Calculations on ZrS2 (space group P-6m2) with DFT-LDA yield an electronic DOS in a window of about ±0.2 eV centered on the Fermi energy of 0.298 states/eV per atom.
With HSE06 hybrid DFT, we obtain for KN₃ (space group R3̄m, no. 166) an electron band mass of 1.00 mₑ.
Calculations on NbVPd6 (space group P-6m2) with r2SCAN meta-GGA yield a B0 of 199 GPa.
With PET-OMat-S (machine-learned potential), we obtain for Os4Pt5 (space group I4/mmm) a formation energy of 0.06 eV/atom.
Calculations on Al₃AgNiPtZr₃ (space group P6̄2c, no. 190) with MACE-MPA-0 (machine-learned potential) yield a G_VRH of 43.00 GPa, a Young's modulus (Voigt–Reuss–Hill average) of 116.4 GPa, a highest Γ-point phonon frequency of the simulation cell of 324.1 cm⁻¹, an energy per atom referenced to the P6̄ atomic arrangement of 5.679 meV per atom, a Poisson's ratio from the Hill-averaged bulk and shear moduli of 0.354 and a polycrystalline longitudinal sound velocity of 5.030 km/s.
With r²SCAN+rVV10, we obtain for Hf2FeIr3 (space group Cmmm) a magnetization M of 0.49 μB per atom.
Calculations on ordered ZrNbTa₂Si₀.₅Ge₁.₅ (space group I4mm, no. 107) (+0.8% uniaxial strain parallel to [001]) with PET-OMAD-S (machine-learned potential) yield a strain energy per atom of 0.923 meV per atom and a uniaxial stress σ (positive in tension) of 2.190 GPa.
Calculations on CO2-III (space group Cmce) (+2.25% biaxial strain in the (010) plane) with PBEsol+D3 yield a strain energy per atom of 0.800 meV per atom and an average of the two in-plane principal stresses (tension taken as positive) of 0.407 GPa.
Calculations on beta-GaS (+0.75% uniaxial strain parallel to [112̄0]) with HSE06+D3 yield an electron band mass of 0.49 mₑ.
Calculations on V₂LaSi₂C (space group P4/mmm, no. 123) (same cell size and shape as LaW₂Si₂C) with vdW-DF-cx yield an electronic DOS in a window of about ±0.2 eV centered on the Fermi energy of 0.747 states/eV per atom.
Calculations on TaO2 (space group I41/a) (+3% shear strain between [110] and [001]) with r2SCAN meta-GGA yield a hole effective mass mh* harmonically averaged over directions of 2.512 mₑ, a strain energy per atom of 3.401 meV per atom and a τ of 3.080 GPa.
With HSEsol, we obtain for VMgBr₆ (space group R3̄, no. 148) (under biaxial strain of -3% in the (0001) plane) (remark: doubtful: the run may have ended in a false, metastable or unconverged electronic or spin state) a calculated electronic band gap of 0.00 eV.
Calculations on Ag₂ZnPd₄ (space group Immm, no. 71) (same cell size and shape as Pd₄Ag₂Hg) with PBEsol+DMFT yield a long-time d-shell moment in the paramagnet (maximum over sites) of 0.017 μB, an instantaneous d-shell moment (maximum over sites) of 0.560 μB and a QP mass enhancement of 1.016.
Calculations on zinc-blende MgSe (space group F-43m) (+3.38% shear strain between [001] and [110]) with mBEEF yield an electron band mass of 0.24 mₑ.
Calculations on SnIrTe₄ (space group P2/m, no. 10) with LDA (VWN) yield an electronic DOS in a window of about ±0.2 eV centered on the Fermi energy of 0.373 states/eV per atom.
With r²SCAN+rVV10, we obtain for C₃H₆CrN₂O₆ (space group P2₁/m, no. 11) a volume of 9.9 Å³/atom.